DFT-PBEsol gives MgHgGe2As4 in I-4 (+2.4% uniaxial strain along [001]) a volume of 25.0 Å³ per atom.
DFT-r2SCAN gives AgSn in P2_1/m a density of states within about 0.2 eV of the Fermi level of 0.344 states/eV per atom and a mean Fermi velocity of 9.992 10⁵ m/s.
SCAN0 gives Cu2CdSiSe4 in Pmn21 (+2.25% shear strain between [100] and [001]) a calculated smallest direct gap of 2.441 eV.
SevenNet-l3i5 (machine-learned potential) predicts that Lu2NSn in R-3m has a bulk modulus of 131 GPa.
vdW-DF2 gives AlInS3 in R3m a volume of 24.7 Å³ per atom.
DFT-HSE06 predicts that Cs2F5Ni in P4/mmm has an energy of formation of -2.53 eV per atom.
DFT-PBEsol predicts that SrLaNS in R3m has a lowest optical phonon at the zone centre (negative if imaginary) of 90.55 cm⁻¹, a mean electronic relative permittivity of 7.003, a mean lattice thermal conductivity at 300 K of 5.232 W/(m K), a lattice thermal conductivity across the c axis at 300 K of 5.342 W/(m K), a lattice thermal conductivity along the c axis at 300 K of 5.010 W/(m K) and a mean lattice thermal conductivity at 300 K with a single isotope of each element of 5.248 W/(m K).
DFT-PBEsol predicts that KNa2P in R3m has a lowest optical phonon at the zone centre (negative if imaginary) of 77.80 cm⁻¹.